Computed values

| Compound | Symmetry | Case | Method | Remark | Result |
|---|---|---|---|---|---|
| Mo5RuAl2 | P-4m2, No. 115 | - | DFT (PBE) | - | computed electronic band gap 0.00 eV |
| HfZr3Se8 | P-4m2, No. 115 | external pressure of 0.5 GPa | PBE0@PBE | doubtful: the step to a band edge, which was taken from another method's bands, may not hold here | computed electronic band gap 1.73 eV |
| YPb3 | Pm-3m, No. 221 | - | DFT (PBE) | - | Hill shear modulus 9.63 GPa; modulus of elasticity (Hill average) 27.12 GPa; elastic constant C11 53.63 GPa; elastic constant C12 46.55 GPa; elastic constant C44 18.33 GPa; Hill-averaged Poisson ratio 0.408 |
| rutile magnesium fluoride | P4_2/mnm, No. 136 | +1% (001) biaxial strain | DFT (PBEsol) | - | strain energy 0.856 meV/atom; average in-plane stress (σxx + σyy)/2 (tensile > 0) 1.810 GPa |